compound & symmetry & theory & maximum ρλ over the transport axes [×10⁻¹⁶ Ω m²] \\
\hline
Mg3TaPt4 & P4/mmm & r2SCAN meta-GGA & 14.0 \\
rhombohedral Ba$_{2}$PdAuAl$_{6}$ & R$\bar{3}$m, rhombohedral & r2SCAN meta-GGA & 34.0 \\